First-principles data

We ran HSE06+D3(BJ) on BiS2Sb3Se4 (space group #6) and found that its ΔH_mix relative to Bi2SSe2 (R-3m) and Sb2SSe2 (R-3m) is -0.023 meV atom⁻¹.